DFT results

Hg2TeO4 [C2/c, monoclinic] was studied in r2SCAN+rVV10 shifted to the HSE06 gap, where its calculated absorption onset relative to the band gap equals 0.14 eV, its photon energy at which the direct absorption coefficient reaches 10 μm⁻¹ equals 3.66 eV, its absorption coefficient at 589 nm from direct transitions equals 0.00 per μm and its maximum theoretical PV efficiency for a 0.5-micrometer-thick absorber (direct absorption only) equals 7.1 %.
the sodium barium neptunium chloride Na2BaNpCl8 [P2/m, monoclinic] was studied in r2SCAN+rVV10 shifted to the HSE06 gap, where its calculated absorption onset relative to the band gap equals 0.99 eV, its photon energy at which the direct absorption coefficient reaches 10 μm⁻¹ equals 5.72 eV, its absorption coefficient at 589 nm from direct transitions equals 0.00 per μm and its maximum theoretical PV efficiency for a 0.5-micrometer-thick absorber (direct absorption only) equals 2.9 %.
CaAu2GeSe4 [I222, orthorhombic] was studied in r2SCAN+rVV10 shifted to the HSE06 gap, where its calculated absorption onset relative to the band gap equals 0.91 eV, its photon energy at which the direct absorption coefficient reaches 10 μm⁻¹ equals 2.83 eV, its absorption coefficient at 589 nm from direct transitions equals 0.39 per μm and its maximum theoretical PV efficiency for a 0.5-micrometer-thick absorber (direct absorption only) equals 12.7 %.
the cesium chromium iodide CsCrI3 [Pbcn, orthorhombic] was studied in r2SCAN+U+rVV10 shifted to the HSE06 gap, where its calculated absorption onset relative to the band gap equals 0.04 eV, its photon energy at which the direct absorption coefficient reaches 10 μm⁻¹ equals 2.45 eV, its absorption coefficient at 589 nm from direct transitions equals 0.00 per μm and its maximum theoretical PV efficiency for a 0.5-micrometer-thick absorber (direct absorption only) equals 8.6 %.
Within r2SCAN+rVV10 shifted to the HSE06 gap, CaAu2GeSe2S2 [C2, monoclinic] is found to have a calculated absorption onset relative to the band gap of 0.97 eV, a photon energy at which the direct absorption coefficient reaches 10 μm⁻¹ of 3.10 eV, an absorption coefficient at 589 nm from direct transitions of 0.35 per μm and a maximum theoretical PV efficiency for a 0.5-micrometer-thick absorber (direct absorption only) of 10.1 %.
the cesium rubidium copper bromide CsRbCuBr4 [P2_1/m, monoclinic] was studied in r2SCAN+rVV10 shifted to the HSE06 gap, where its calculated absorption onset relative to the band gap equals 0.09 eV, its photon energy at which the direct absorption coefficient reaches 10 μm⁻¹ equals 1.68 eV, its absorption coefficient at 589 nm from direct transitions equals 1.3 per μm and its maximum theoretical PV efficiency for a 0.5-micrometer-thick absorber (direct absorption only) equals 25.6 %.
C6H8CaO7 [C2/m] was studied in r2SCAN+rVV10 shifted to the HSE06 gap, where its calculated absorption onset relative to the band gap equals 0.87 eV, its photon energy at which the direct absorption coefficient reaches 10 μm⁻¹ equals 3.24 eV, its absorption coefficient at 589 nm from direct transitions equals 0.00 per μm and its maximum theoretical PV efficiency for a 0.5-micrometer-thick absorber (direct absorption only) equals 4.0 %.
Within r2SCAN+rVV10 shifted to the HSE06 gap, the mercury protactinium chloride HgPaCl4 [Imma, orthorhombic] is found to have a calculated absorption onset relative to the band gap of 0.63 eV, a photon energy at which the direct absorption coefficient reaches 10 μm⁻¹ of 4.55 eV, an absorption coefficient at 589 nm from direct transitions of 0.00 per μm and a maximum theoretical PV efficiency for a 0.5-micrometer-thick absorber (direct absorption only) of 6.4 %.
Within r2SCAN shifted to the HSE06 gap, the magnesium tantalum nitride Mg2TaN3 [C2/m, monoclinic] is found to have a calculated absorption onset relative to the band gap of 1.08 eV, a photon energy at which the direct absorption coefficient reaches 10 μm⁻¹ of 3.68 eV, an absorption coefficient at 589 nm from direct transitions of 0.00 per μm and a maximum theoretical PV efficiency for a 0.5-micrometer-thick absorber (direct absorption only) of 2.4 %.
ordered BiOI0.75Cl0.25 [Amm2, orthorhombic] was studied in r2SCAN shifted to the HSE06 gap with spin–orbit coupling, where its calculated absorption onset relative to the band gap equals 0.29 eV, its photon energy at which the direct absorption coefficient reaches 10 μm⁻¹ equals 2.82 eV, its absorption coefficient at 589 nm from direct transitions equals 0.51 per μm and its maximum theoretical PV efficiency for a 0.5-micrometer-thick absorber (direct absorption only) equals 17.1 %.
CsNaGe2 [P21/c] was studied in r2SCAN shifted to the HSE06 gap, where its calculated absorption onset relative to the band gap equals 0.26 eV, its photon energy at which the direct absorption coefficient reaches 10 μm⁻¹ equals 2.11 eV, its absorption coefficient at 589 nm from direct transitions equals 9.9 per μm and its maximum theoretical PV efficiency for a 0.5-micrometer-thick absorber (direct absorption only) equals 23.3 %.
the potassium barium cerium selenide K2BaCeSe4 [P2/m, monoclinic] was studied in r2SCAN+rVV10 shifted to the HSE06 gap, where its calculated absorption onset relative to the band gap equals 0.42 eV, its photon energy at which the direct absorption coefficient reaches 10 μm⁻¹ equals 2.38 eV, its absorption coefficient at 589 nm from direct transitions equals 3.6 per μm and its maximum theoretical PV efficiency for a 0.5-micrometer-thick absorber (direct absorption only) equals 17.4 %.
CsRb2Ag3Sb2 [R-3m] was studied in r2SCAN+rVV10 shifted to the HSE06 gap, where its calculated absorption onset relative to the band gap equals 0.19 eV, its photon energy at which the direct absorption coefficient reaches 10 μm⁻¹ equals 2.26 eV, its absorption coefficient at 589 nm from direct transitions equals 5.5 per μm and its maximum theoretical PV efficiency for a 0.5-micrometer-thick absorber (direct absorption only) equals 22.3 %.
the thallium lead hafnium sulfide Tl2PbHfS4 [C2/c, monoclinic] was studied in r2SCAN+rVV10 shifted to the HSE06 gap, where its calculated absorption onset relative to the band gap equals 1.05 eV, its photon energy at which the direct absorption coefficient reaches 10 μm⁻¹ equals 2.74 eV, its absorption coefficient at 589 nm from direct transitions equals 0.00 per μm and its maximum theoretical PV efficiency for a 0.5-micrometer-thick absorber (direct absorption only) equals 6.9 %.
the sodium manganese thorium selenide Na2MnThSe4 [P2/m, monoclinic] was studied in r2SCAN+rVV10 shifted to the HSE06 gap, where its calculated absorption onset relative to the band gap equals 0.69 eV, its photon energy at which the direct absorption coefficient reaches 10 μm⁻¹ equals 3.48 eV, its absorption coefficient at 589 nm from direct transitions equals 0.0052 per μm and its maximum theoretical PV efficiency for a 0.5-micrometer-thick absorber (direct absorption only) equals 7.6 %.
Within r2SCAN+rVV10 shifted to the HSE06 gap, the barium scandium selenide BaSc2Se4 [Cmcm, orthorhombic] is found to have a calculated absorption onset relative to the band gap of 0.64 eV, a photon energy at which the direct absorption coefficient reaches 10 μm⁻¹ of 2.94 eV, an absorption coefficient at 589 nm from direct transitions of 2.0 per μm and a maximum theoretical PV efficiency for a 0.5-micrometer-thick absorber (direct absorption only) of 14.2 %.
Within r2SCAN shifted to the HSE06 gap, Ba4PdTaO8 [Cmmm] is found to have a calculated absorption onset relative to the band gap of 0.20 eV, a photon energy at which the direct absorption coefficient reaches 10 μm⁻¹ of 2.56 eV, an absorption coefficient at 589 nm from direct transitions of 0.00 per μm and a maximum theoretical PV efficiency for a 0.5-micrometer-thick absorber (direct absorption only) of 10.3 %.
the potassium copper selenide KCu3Se2 [C2/m, monoclinic] was studied in r2SCAN shifted to the HSE06 gap, where its calculated absorption onset relative to the band gap equals 0.10 eV, its photon energy at which the direct absorption coefficient reaches 10 μm⁻¹ equals 2.05 eV, its absorption coefficient at 589 nm from direct transitions equals 11 per μm and its maximum theoretical PV efficiency for a 0.5-micrometer-thick absorber (direct absorption only) equals 27.5 %.
AgCdAsO4 [Fdd2, orthorhombic] was studied in r2SCAN shifted to the HSE06 gap, where its calculated absorption onset relative to the band gap equals 0.73 eV, its photon energy at which the direct absorption coefficient reaches 10 μm⁻¹ equals 4.67 eV, its absorption coefficient at 589 nm from direct transitions equals 0.00 per μm and its maximum theoretical PV efficiency for a 0.5-micrometer-thick absorber (direct absorption only) equals 6.9 %.
CsNa2PSe4 [I-42m, tetragonal] was studied in r2SCAN+rVV10 shifted to the HSE06 gap, where its calculated absorption onset relative to the band gap equals 0.65 eV, its photon energy at which the direct absorption coefficient reaches 10 μm⁻¹ equals 4.14 eV, its absorption coefficient at 589 nm from direct transitions equals 0.00 per μm and its maximum theoretical PV efficiency for a 0.5-micrometer-thick absorber (direct absorption only) equals 2.3 %.
Within r2SCAN+rVV10 shifted to the HSE06 gap, BaNdAuSe2S [Cmcm] (remark: 4f levels left out) is found to have a calculated absorption onset relative to the band gap of 0.49 eV, a photon energy at which the direct absorption coefficient reaches 10 μm⁻¹ of 3.04 eV, an absorption coefficient at 589 nm from direct transitions of 0.00 per μm and a maximum theoretical PV efficiency for a 0.5-micrometer-thick absorber (direct absorption only) of 12.0 %.
BaY2GeN4 [Cmcm, orthorhombic] was studied in r2SCAN shifted to the HSE06 gap, where its calculated absorption onset relative to the band gap equals 0.44 eV, its photon energy at which the direct absorption coefficient reaches 10 μm⁻¹ equals 3.45 eV, its absorption coefficient at 589 nm from direct transitions equals 0.34 per μm and its maximum theoretical PV efficiency for a 0.5-micrometer-thick absorber (direct absorption only) equals 14.2 %.
Within r2SCAN shifted to the HSE06 gap with spin–orbit coupling, La2Hf2O5Te2 [I4/mmm, tetragonal] is found to have a calculated absorption onset relative to the band gap of 0.16 eV, a photon energy at which the direct absorption coefficient reaches 10 μm⁻¹ of 3.25 eV, an absorption coefficient at 589 nm from direct transitions of 2.2 per μm and a maximum theoretical PV efficiency for a 0.5-micrometer-thick absorber (direct absorption only) of 21.5 %.
Within r2SCAN shifted to the HSE06 gap, Ba3IrO6 [P4/mnc] is found to have a calculated absorption onset relative to the band gap of 0.42 eV, a photon energy at which the direct absorption coefficient reaches 10 μm⁻¹ of 2.50 eV, an absorption coefficient at 589 nm from direct transitions of 0.29 per μm and a maximum theoretical PV efficiency for a 0.5-micrometer-thick absorber (direct absorption only) of 14.7 %.
the sodium chromium plutonium selenide Na3CrPu2Se6 [C2/m, monoclinic] was studied in r2SCAN shifted to the HSE06 gap, where its calculated absorption onset relative to the band gap equals 0.35 eV, its photon energy at which the direct absorption coefficient reaches 10 μm⁻¹ equals 1.72 eV, its absorption coefficient at 589 nm from direct transitions equals 17 per μm and its maximum theoretical PV efficiency for a 0.5-micrometer-thick absorber (direct absorption only) equals 22.8 %.
the calcium bismuth oxide CaBi2O5 [C2/c, monoclinic] was studied in r2SCAN shifted to the HSE06 gap, where its calculated absorption onset relative to the band gap equals 0.20 eV, its photon energy at which the direct absorption coefficient reaches 10 μm⁻¹ equals 0.69 eV, its absorption coefficient at 589 nm from direct transitions equals 15 per μm and its maximum theoretical PV efficiency for a 0.5-micrometer-thick absorber (direct absorption only) equals 12.3 %.
PrBiCu2O2Se2 [P4mm, tetragonal] was studied in r2SCAN shifted to the HSE06 gap (remark: 4f levels left out), where its calculated absorption onset relative to the band gap equals 0.05 eV, its photon energy at which the direct absorption coefficient reaches 10 μm⁻¹ equals 2.56 eV, its absorption coefficient at 589 nm from direct transitions equals 4.5 per μm and its maximum theoretical PV efficiency for a 0.5-micrometer-thick absorber (direct absorption only) equals 31.1 %.
Within r2SCAN+rVV10 shifted to the HSE06 gap, the lithium yttrium silver telluride LiY2AgTe4 [P2/m, monoclinic] is found to have a calculated absorption onset relative to the band gap of 0.80 eV, a photon energy at which the direct absorption coefficient reaches 10 μm⁻¹ of 2.57 eV, an absorption coefficient at 589 nm from direct transitions of 0.42 per μm and a maximum theoretical PV efficiency for a 0.5-micrometer-thick absorber (direct absorption only) of 12.5 %.
Within r2SCAN+rVV10 shifted to the HSE06 gap, the potassium lithium indium phosphide K2LiInP2 [Ibam, orthorhombic] is found to have a calculated absorption onset relative to the band gap of 0.17 eV, a photon energy at which the direct absorption coefficient reaches 10 μm⁻¹ of 2.76 eV, an absorption coefficient at 589 nm from direct transitions of 0.00 per μm and a maximum theoretical PV efficiency for a 0.5-micrometer-thick absorber (direct absorption only) of 16.8 %.
the hafnium titanium platinum antimonide HfTi2Pt4Sb4 [I-42m, tetragonal] was studied in r2SCAN shifted to the HSE06 gap, where its calculated absorption onset relative to the band gap equals 0.45 eV, its photon energy at which the direct absorption coefficient reaches 10 μm⁻¹ equals 2.20 eV, its absorption coefficient at 589 nm from direct transitions equals 3.8 per μm and its maximum theoretical PV efficiency for a 0.5-micrometer-thick absorber (direct absorption only) equals 17.1 %.
Within r2SCAN+rVV10 shifted to the HSE06 gap, CaZnAsI [R-3m, rhombohedral] is found to have a calculated absorption onset relative to the band gap of 0.72 eV, a photon energy at which the direct absorption coefficient reaches 10 μm⁻¹ of 2.97 eV, an absorption coefficient at 589 nm from direct transitions of 0.16 per μm and a maximum theoretical PV efficiency for a 0.5-micrometer-thick absorber (direct absorption only) of 12.3 %.
Within r2SCAN shifted to the HSE06 gap, the lithium palladium indium oxide Li3PdIn2O6 [C2/m, monoclinic] is found to have a calculated absorption onset relative to the band gap of 0.16 eV, a photon energy at which the direct absorption coefficient reaches 10 μm⁻¹ of 2.61 eV, an absorption coefficient at 589 nm from direct transitions of 1.7 per μm and a maximum theoretical PV efficiency for a 0.5-micrometer-thick absorber (direct absorption only) of 11.3 %.